Calculated properties

ordered Na<sub>2</sub>S<sub>0.5</sub>Se<sub>0.5</sub> in P4/mmm, #123 (-1% (001) biaxial strain) was studied in PBE0@PBE, where its theoretical min. direct gap equals 3.910 eV.
Within PBE+U, Co<sub>2</sub>Fe<sub>4</sub>EuGe<sub>6</sub> in Cmcm, #63 is found to have a mean atomic volume of 14.1 A^3/atom.